DFT results

Q: What does ωB97X-D3(BJ) give for gaseous Se(NH2)(OtBu)⁺ (doublet, cation of: amido(tert-butoxo)selenium)?
A: The Se-N internuclear distance is 1.751 Å, the Se-O internuclear distance is 1.709 Å and the nitrogen–selenium–oxygen angle is 96 °.